Computed values

We ran rev-vdW-DF2 on Mo4O2Se3Te3 [Pm] and found that its volume per atom is 20 Å3/atom.